First-principles data

At the DFT-r2SCAN level, Ca₂AgBiS₄ (Cmmm, orthorhombic) shows a density of 4.78 g/cm³, an energy above competing phases of 3 meV/atom and a cohesive energy of 4.03 eV/atom.
At the r2SCAN+rVV10 level, VNICl₃ (P1̄, triclinic) shows a density of 3.21 g/cm³, an energy above competing phases of 284 meV/atom and a cohesive energy of 3.37 eV/atom.
At the r2SCAN+rVV10 level, BaSb (P-6m2) shows a density of 5.03 g/cm³, an energy above competing phases of 24 meV/atom and a cohesive energy of 3.71 eV/atom.
At the r2SCAN+rVV10 level, CsLiMgI₄ (I222, orthorhombic) shows a density of 3.69 g/cm³, an energy above competing phases of 29 meV/atom and a cohesive energy of 2.85 eV/atom.
According to DFT-r2SCAN, LiInTiO₄ (Imma, orthorhombic) has a density of 4.68 g/cm³, an energy above competing phases of 94 meV/atom and a cohesive energy of 5.37 eV/atom.
At the r2SCAN+rVV10 level, VReCl₆ (Fm3̄m, cubic) shows a density of 3.39 g/cm³, an energy above competing phases of 298 meV/atom and a cohesive energy of 3.60 eV/atom.
At the r2SCAN+rVV10 level, Ba₂SbCl (Pnma, orthorhombic) shows a density of 4.70 g/cm³, an energy above competing phases of 60 meV/atom and a cohesive energy of 4.08 eV/atom.
At the DFT-r2SCAN level, LaMgSn (Pnma, orthorhombic) shows a density of 5.50 g/cm³, an energy above competing phases of 16 meV/atom and a states at Fermi level of 0.70 per eV per atom.
According to r2SCAN+U, LiMnF₄ (R3, rhombohedral) has a density of 3.40 g/cm³ and an energy above competing phases of 65 meV/atom.
According to DFT-PBE, GeS₂ (germanium disulfide) (C2/m, monoclinic) has a density of 3.04 g/cm³, an energy above competing phases of 142 meV/atom and a cohesive energy of 3.48 eV/atom. Experimentally, GeS2 (phase not stated) has a density of 2.94 g/cm³ (287 K) and a cohesive energy of 3.63 eV per atom (heats of formation).
At the DFT-r2SCAN level, NbCo3B2 (P6/mmm) shows a density of 8.30 g/cm³, a cohesive energy of 5.82 eV/atom and a states at Fermi level of 0.44 per eV per atom.
At the DFT-r2SCAN level, V₂O₅ (vanadium pentoxide) (C2, monoclinic) (treated as non-magnetic) shows a density of 2.27 g/cm³ and a cohesive energy of 5.79 eV/atom. In experiments on V2O5 (Pmmn), the density is 3358 kg/m³ and the cohesive energy is 5.56 eV per atom.
At the DFT-r2SCAN level, LuCo₄B₄ (P4₂/nmc, tetragonal) shows a density of 8.89 g/cm³.
According to DFT-r2SCAN, Cs₂HfS₃ (C2/m, monoclinic) has a density of 3.94 g/cm³ and a cohesive energy of 4.45 eV/atom.
According to r2SCAN+U, GaMoF4 (I41md) has a density of 4.13 g/cm³ and an energy above competing phases of 254 meV/atom.
According to DFT-r2SCAN, ScCu₄Be (P6₃mc, hexagonal) has a density of 6.83 g/cm³, an energy above competing phases of 9 meV/atom, a cohesive energy of 4.10 eV/atom and a states at Fermi level of 0.44 per eV per atom.
According to DFT-r2SCAN, ScCo₂Si (Fm3̄m, cubic) has a density of 6.34 g/cm³, a cohesive energy of 5.07 eV/atom and a states at Fermi level of 0.225 per eV per atom.
According to DFT-r2SCAN, Zr2Mn3Fe (C2) has a density of 7.02 g/cm³, an energy above competing phases of 74 meV/atom, a cohesive energy of 4.39 eV/atom and a states at Fermi level of 0.98 per eV per atom.
At the DFT-r2SCAN level, Ta6BP2 (P-62m) shows a density of 14.37 g/cm³, an energy above competing phases of 196 meV/atom, a cohesive energy of 7.34 eV/atom and a states at Fermi level of 0.81 per eV per atom.
According to r2SCAN+rVV10, Cs₃SbS₂F₄ (P3m1, trigonal) has a density of 4.01 g/cm³ and a cohesive energy of 3.62 eV/atom.
According to DFT-r2SCAN, Lu₂YHfN₄ (P4/mmm, tetragonal) has a density of 10.68 g/cm³, an energy above competing phases of -12 meV/atom, a cohesive energy of 6.79 eV/atom and a states at Fermi level of 0.14 per eV per atom.
At the DFT-PBE level, PtZr₄GeTe₄ (P2/m, monoclinic) shows a density of 6.96 g/cm³, an energy above competing phases of 146 meV/atom, a cohesive energy of 5.17 eV/atom and a states at Fermi level of 0.63 per eV per atom.
According to DFT-r2SCAN, K3TlO3 (P21/c) has a density of 4.28 g/cm³ and a cohesive energy of 3.10 eV/atom.
According to DFT-r2SCAN, topaz (Al₂SiO₄F₂) has a density of 3.56 g/cm³, an energy above competing phases of -46 meV/atom and a cohesive energy of 6.20 eV/atom. Measurements on it find a density of 3.563 g/cm³ (topaz, orthorhombic, 299 K).